First-principles data

Within DFT (PBEsol), the (11-20) face of Al2PAs in R3m, No. 160 (film 11.8 angstroms in thickness) is found to have a valence band maximum below the vacuum level of 5.51 eV.

Within DFT (r2SCAN), the (10-10) surface of wurtzite ZnS in P63mc (13.3 Å film) is found to have a valence band maximum below the vacuum level of 6.29 eV. Experimentally, ZnS (phase not stated) has an ionisation energy of 7.5 eV (photothreshold).

Within revPBE, the (100) face of CuIn2PS2 in I-4m2, No. 119 (film 8.0 angstroms in thickness) is found to have a valence band maximum below the vacuum level of 4.75 eV.

The (110) face of β-carborundum (d_slab = 9.2 Å, hydrogen termination) was studied in DFT (r2SCAN), where its valence band maximum below the vacuum level equals 5.31 eV.

Within DFT (PBEsol), the (100) surface of Sr2ZrTiO6 in I4/m (11.4 Å film) is found to have a valence band maximum below the vacuum level of 5.79 eV.

Within PBE+D4, the (110) face of rock salt rubidium hydride in Fm-3m, No. 225 (film 4.2 angstroms in thickness) is found to have a valence band maximum below the vacuum level of 3.20 eV.

A sheet of SnGeSe2 in P21/m (1 layer) was studied in DFT (PBEsol), where its valence band maximum below the vacuum level equals 4.87 eV.

Within DFT (PBE), the (001) face of Sc4InN5 in I4/m, No. 87 (film 9.1 angstroms in thickness) is found to have a valence band maximum below the vacuum level of 3.94 eV.

The (10-10) face of 2H-zinc monoselenide (film 10.5 angstroms in thickness) was studied in hybrid DFT (HSE06), where its valence band maximum below the vacuum level equals 6.32 eV. When ZnSe (F-43m) is measured, the ionisation energy is 6.82 eV (vacuum-cleaved surface).

Within HSE06+D4, the (11-20) face of Hg2ZnS2Se in P3m1, No. 156 (film 4.2 angstroms in thickness) is found to have a valence band maximum below the vacuum level of 6.30 eV.

Within DFT (PBE), the (11-20) surface of In2BAs3 in P3m1 (4.1 Å film) is found to have a valence band maximum below the vacuum level of 5.25 eV.

The (100) face of lanthanum aluminium oxide in I4/mcm, No. 140 (film 5.4 angstroms in thickness) was studied in HSE06@PBE, where its valence band maximum below the vacuum level equals 6.83 eV.

Within DFT (PBEsol), the (010) surface of AlTaO4 in Pbcn (17.1 Å film) is found to have a valence band maximum below the vacuum level of 7.01 eV.

Within HSE03, an atomically thin sheet of Al2TeSe in R3m, No. 160 (thickness of 2 layers) (remark: doubtful) is found to have a valence band maximum below the vacuum level of 5.42 eV.

Within DFT-LDA, the (11-20) surface of ferroelectric LiTaO3 in R3c (7.8 Å film) is found to have a valence band maximum below the vacuum level of 7.18 eV.

The (110) face of cubic aluminum monophosphide (film 3.9 angstroms in thickness) was studied in DFT-LDA, where its valence band maximum below the vacuum level equals 6.20 eV.